Calculations on amorphous gallium magnesium zinc tin oxide (Ga0.43Mg0.22Zn0.22Sn0.13O1.345) with r²SCAN (remark: a learned potential made the glass) yield a zero-frequency dielectric constant of 11.9.

With r²SCAN, we obtain for amorphous BSiON (20.5 at.% B, 17.4 at.% Si, 55.3 at.% O and 6.8 at.% N) (remark: a learned potential made the glass) a zero-frequency dielectric constant of 3.91.